First-principles data

Task: estimate the r2SCAN+rVV10 result for a bilayer of MoSSe (S-Mo-Se from the bottom) on MoSSe (Se-Mo-S from the bottom) with its upper layer shifted 1/6 of the cell's long diagonal from AbA AbA stacking (at +2% biaxial strain, sites lettered from the bottom, anions in capitals, AbA BcB is at 1/3) (remark: not checked against measurements).
Answer: energy relative to AbA BcB stacking 51.33 meV per unit cell, interlayer spacing between the facing atomic planes 3.419 Å and electrostatic potential step (vacuum above minus below) -11.6 mV